r²SCAN predicts that tetragonal LaFeSi (P4/nmm) has a lowest antisite pair formation energy of 2.20 eV.

r2SCAN+rVV10 predicts that orthorhombic Ti<sub>3</sub>NbC<sub>4</sub> (Cmmm) has a crystallographic density D<sub>x</sub> of 5.69 g/cc, a decomposition energy (negative if stable) of 1 meV atom⁻¹, an E<sub>coh</sub> of 7.50 eV/atom and a DOS(E<sub>F</sub>) of 0.22 per eV per atom.

r²SCAN gives triclinic Zn<sub>8</sub>Be<sub>7</sub>AuS<sub>16</sub> (P1) a crystallographic density D<sub>x</sub> of 3.86 g/cc, a decomposition energy (negative if stable) of 81 meV atom⁻¹ and an E<sub>coh</sub> of 3.72 eV/atom.

r2SCAN+rVV10 gives tetragonal MgAs<sub>2</sub> (I4<sub>1</sub>22) a K<sub>0</sub> of 44 GPa.

r2SCAN+rVV10 predicts that Bi2In3GaS9 (P21/m) (no spin) has a volume of 23.4 Å3/atom.

r²SCAN predicts that trigonal CuHf<sub>6</sub>N<sub>4</sub> (P-3m1) has a formation energy of -1.37 eV/atom.

RPBE against the same mixture relaxed again gives A15 Nb<sub>3</sub>Ga (compare: mixture) an energy above the competing-phase mixture (RPBE) of 36 meV atom⁻¹.

r²SCAN gives the (001) surface of Cu10Hg3Zn2Sn5S20 (C2) a surface formation energy of 0.48 J m-2.

optB86b-vdW predicts that cubic InGe<sub>7</sub>F<sub>32</sub> (I-43m) (remark: the magnetic order is undecided) has a largest local moment of 0.20 Bohr magnetons, a saturation magnetization of 0.02 T, a Fermi-level spin polarization magnitude of 100 % and an E(lowest non-FM order) − E(FM) of 3 meV per magnetic atom.

HSE06 predicts that MgGeP2 (I-42d) has a net magnetic moment μ of 0.00 μ_B/atom.

r²SCAN predicts that tetragonal ZrWAl<sub>6</sub> (P4/mmm) has a crystallographic density D<sub>x</sub> of 5.67 g/cc, a decomposition energy (negative if stable) of 30 meV atom⁻¹, an E<sub>coh</sub> of 4.73 eV/atom and a DOS(E<sub>F</sub>) of 0.31 per eV per atom.

r²SCAN predicts that tetragonal ordered Sn<sub>0.75</sub>Ge<sub>0.25</sub> (P-4m2) has a volume of 32.0 Å3/atom.

r2SCAN+rVV10 gives Pd2AgBi (Pmma) a formation energy of -0.14 eV/atom.

r²SCAN predicts that rhombohedral Co<sub>2</sub>Pt<sub>3</sub> (R-3m) has a volume of 13.9 Å3/atom.

B3LYP gives monoclinic Zn<sub>15</sub>SiO<sub>16</sub> (Cm) a formation energy of -1.67 eV/atom.

r2SCAN+rVV10 gives tetragonal Cu<sub>2</sub>BeSiTe<sub>4</sub> (I-4) a crystallographic density D<sub>x</sub> of 5.66 g/cc, a decomposition energy (negative if stable) of 7 meV atom⁻¹ and an E<sub>coh</sub> of 3.55 eV/atom.